First-principles data

DFT-r2SCAN gives Ti2CGe in #166 a cell length a of 3.093 angstrom and a lattice parameter c of 19.44 angstrom.

DFT-PBEsol gives H replacing F (HF) (site 3 of 3) in α-UOF4 (site fraction 1/24) a cell length a of 13.17 angstrom, a lattice parameter c of 5.760 angstrom, a mean distance between the dopant and its 2 nearest neighbours of 2.194 angstrom and a change in average atomic volume of -1.480 %.